Computed values

ωB97X-D3(BJ) predicts that the product complex for the gas-phase ligand-exchange reaction NbI5 + AlH3 → NbHI4 + AlH2I (spin singlet) has an Al-I internuclear distance for the bond formed in going from reactants to products of 2.46 Å and an Al-I Mayer bond order (bond formed by the reaction) of 1.17.

HSE06-D3//r2SCAN+rVV10 predicts that SiCl4 adsorbed on amorphous Si3N4 with 4.3 F and 4.3 NH per nm² (coverage 0.86 per nm², intact) (remark: not checked against measurements; one small patch, and a learned potential made the glass; the surface is metastable, as it has a lower form) has an electronic adsorption energy ΔE_ads, exothermic negative of -0.60 eV.

r2SCAN gives Mo on Ti's site next to a vacancy of Ti in α-Ti in P63/mmc (in the lowest form on its migration path) (remark: a rival form or path lies close; the same calculation in PBEsol missed its lab check) a relaxation volume ΔV_rel of -9.0 Å3.

r2SCAN ΔSCF on HSE06 geometries gives an O atom (bonded to 1 Si at 1.64 Å and 2 Al at 1.87 to 1.92 Å; 0.5 Å into the amorphous SiO2 from the SiO2/Al2O3 interface nearest the channel's lower face) in a stack of Al2O3/SiO2/(001) Si heterostructure (remark: atoms' shifts narrowly missed their lab check; one small model of the interface) a shift in oxygen 1s binding energy from the average for atoms inside the amorphous SiO2 layer atop the channel of 0.18 eV.

r2SCAN gives an O atom (neighbours Ga at 1.82 Å (which has 3 O), Ga at 1.85 Å (4 O), Zn at 2.10 Å (5 O); 3.15 Å from the defect) at an O vacancy (charge +1; the missing O was bonded to 3 Ga; nearest metals Ga at 1.7 Å, Ga at 1.9 Å, Ga at 2.6 Å, Zn at 3.4 Å and Ga at 3.4 Å) in amorphous phase of In-Ga-Zn-O with 1:4:1 cation stoichiometry (remark: not checked against measurements; a learned potential made the glass; this form is never the stable one in HSE06) a ¹⁷O isotropic hyperfine coupling constant of -17.5 MHz, a principal value of A(¹⁷O) with the smallest magnitude of -3.3 MHz, a principal ¹⁷O hyperfine coupling constant of intermediate magnitude of -3.6 MHz and a largest-magnitude ¹⁷O A-tensor principal component of -45.5 MHz.

ωB97M-V//ωB97X-D3(BJ) predicts that the gas-phase dissociation SeMe(NCO)⁻ → Se(NCO)⁻ + CH3 (remark: not checked against measurements) has an energy change on dissociation at 0 K of 1.33 eV.

LAK on r2SCAN geometries gives InAs (space group F-43m) doped with Si to 1.1×10²¹ cm⁻³ (6.25% substitution of As) (periodic dopant array, charge state q = 0, cell fixed to the undoped r2SCAN+rVV10 lattice, no SOC) (remark: the same calculation in HSE06 missed its lab check) a calculated band-gap change ΔE_g for jellium hole doping of the pure host to the same carrier concentration of 0.009 eV, a shift of the absorption edge to higher energy in the dopant-free host with the same number of holes in jellium of 0.541 eV, a hole optical mass in the jellium-doped pure host at equal carrier density of 0.521 m0 and an unscreened plasma energy of the undoped host at the same hole concentration with a jellium background of 1.72 eV.

DD-RSH-CAM gives S incorporated on the O sublattice in o-hafnium dioxide in Pca21, no. 29 (Wyckoff 4a site, coordinated by 3 Hf and 1 O, mean neighbour distance 2.21 Å) (remark: this charge state isn't settled) a shortest S–Hf bond length, q = -2 of 2.39 Å, a distance of the S atom from the lattice site, charge -2 of 0.36 Å, a shortest S–Hf bond length, q = -4 of 2.40 Å and a distance of the S atom from the lattice site, charge -4 of 0.39 Å.

HSE06 on r2SCAN geometries predicts that an O atom (bonded to 1 In and 2 Ga; 2.70 Å from the defect) at an O vacancy (charge +2; the missing O was bonded to 1 In and 2 Ga; nearest metals Ga at 2.3 Å, Ga at 2.4 Å, In at 2.4 Å, Ga at 3.1 Å and Ga at 3.1 Å) in amorphous In-Ga oxide (In:Ga = 2:1) (remark: such values missed their lab check; a learned potential made the glass; the structure isn't a minimum in HSE06; includes a lasting rearrangement of the glass) has a ¹⁷O QCC (C_Q) of 4.79 MHz.

rev-vdW-DF2 gives Al–Cl bond cleavage in Al(N(CH3)2)3Cl* to give Al(N(CH3)2)3* and Cl* on the Al-terminated (110) surface of Al3Ti an Al-Cl separation at the saddle point for the dissociating bond of 2.89 Å, a modulus of the imaginary harmonic frequency of the transition structure on a rigid slab of 82 cm^-1, a q_ads(TS), net Bader charge of -1.28 e and a zero-point energy contribution to the forward activation barrier of -0.06 eV.

r2SCAN+rVV10 predicts that a clean AlN(10-10) slab (0.93 nm² supercell) has a valence band maximum of the slab's upper half relative to vacuum of -5.83 eV and a lowest unoccupied state in the upper half of the slab, referenced to the vacuum level of -2.68 eV.

HSE06 on r2SCAN geometries gives an O atom (neighbours Ga at 1.88 Å (which has 5 O), Zn at 2.06 Å (4 O), Zn at 2.07 Å (4 O), In at 2.21 Å (6 O); H at 2.21 Å; 2.21 Å from the defect) at interstitial H (charge 0; as H on metal; nearest metals Zn at 1.8 Å, Zn at 1.9 Å, In at 2.0 Å, Zn at 2.4 Å and Ga at 3.2 Å) in amorphous phase of In-Ga-Zn-O with 2:1:1 cation stoichiometry (remark: a learned potential made the glass; this form is never the stable one in HSE06) a ¹⁷O isotropic hyperfine coupling constant of -47.7 MHz, a principal value of A(¹⁷O) with the smallest magnitude of -28.1 MHz, a principal ¹⁷O hyperfine coupling constant of intermediate magnitude of -28.3 MHz and a largest-magnitude ¹⁷O A-tensor principal component of -86.7 MHz.

B2GP-PLYP-D3(BJ)//ωB97X-D3(BJ) gives the gas-phase dissociative ionization e⁻ + V(vinyl)Cl3 → V(vinyl)Cl2⁺ + Cl + 2 e⁻ (remark: not checked against measurements; a ground state's spin is unsure) a thermochemical reaction threshold ΔE(0 K) of 11.44 eV.

r2SCAN+rVV10 gives a C atom (bonded to 2 O and C) of intact adsorbed acetic acid on dried a-SiO2 slab with a free OH coverage of 1.4 nm⁻² and strained Si exposed at the surface (adsorbate coverage of 0.69 per nm²) (remark: one small patch, and a learned potential made the glass; the surface is metastable, as it has a lower form; at best metastable, as a reacted form is lower) a min. C-O bond distance of 1.27 Å, a largest bonded C–O distance of 1.28 Å, an interatomic distance between bonded C atoms of 1.48 Å and a perpendicular height above the outermost heavy atom of the adsorbate-free substrate of 0.8 Å.

scalar-relativistic CCSD(T) gives the F + F system (two neutral atoms in free space) (for the lowest-energy unrestricted determinant found) (remark: less sure, as one determinant describes the pair poorly; unlike r2SCAN's) a 2M_S at R = 0.45 Å of 2.

r2SCAN predicts that a free-standing 0.75 nm thick (100) film of RuAl (ruthenium monoaluminide) in Pm-3m, no. 221 (5-atomic-layer slab, Al termination on both surfaces, ordered Cl overlayer adsorbed on the upper one at a coverage of 5.6 atoms/nm²) has a Cl height above the topmost atom of the film of 2.15 Å and a d_min(Cl_ads–Al) of 2.15 Å.